At the r²SCAN+rVV10 level, the etch step (*Ge)(*GeH)2Ge• + CH2F2(g) → (*Ge)(*GeH)2GeF + CH2F(g) (the dangling bond taking F from CH2F2) on slab of Ge(110) whose top-layer atoms are each capped with one H (supercell cross-section 1.36 nm²) (remark: not checked against measurements) shows a ΔE_ads prior to reaction (< 0 when bound) of -0.18 eV, a reaction energy ΔE_r (free reactants → free products) of 0.27 eV, an energy of reaction from infinitely separated reactants to surface-bound products prior to desorption of 0.14 eV and an E_des of the gaseous product of 0.13 eV.